DFT (LDA) gives rhombohedral SnTiCo₂O₆ (R3) a net moment of 0.60 μB per atom.
DFT (LDA) predicts that L12 Pt₃Mn has a net moment of 1.02 μB per atom. Measurements on it find a saturation moment per atom of 1.01 μB (Cu3Au type, 0 K, ordered state).
DFT-PBEsol gives a (110) slab of orthorhombic NiFe₃B₂ (Fmm2) (7.2 Å thick) a net moment of 1.06 μB per atom.
DFT-PBE predicts that a (101̄0) surface slab of dititanium oxide (approx. thickness 10 Å, Co instead of the outermost Ti) has a net moment of 0.16 μB per atom.
DFT-PBE gives a (110) surface slab of NiFeBeSi (approx. thickness 8 Å, Zn instead of the outermost Be) (remark: doubtful) a net moment of 0.13 μB per atom.
DFT-PBEsol predicts that a (110) slab of CaC2-type gadolinium dicarbide (7.8 Å thick) (remark: not the ground state) has a net moment of 2.31 μB per atom.
vdW-DF gives a (110) slab of B2 CoTi (Pm3̄m) (8.4 Å thick) a net moment of 0.06 μB per atom.
DFT-PBEsol predicts that the (11-20) surface of Cr2SbTe (P-6m2) (8.0 Å film) has a net moment of 1.59 μB per atom.
PW91 gives a (112̄0) slab of trigonal PdMnTe₂ (P3̄m1) (8.3 Å thick) a net moment of 0.88 μB per atom.
DFT-r2SCAN gives a (001) surface slab of Fe₂MoB₄ (around 12 Å in thickness) a net moment of 0.42 μB per atom.
DFT-PBE predicts that a (001) slab of bcc iron (4.2 Å thick) has a net moment of 2.82 μB per atom.
DFT-PBE gives a (110) surface slab of FeNi (approx. thickness 10 Å, Ru instead of the outermost Fe) a net moment of 1.32 μB per atom.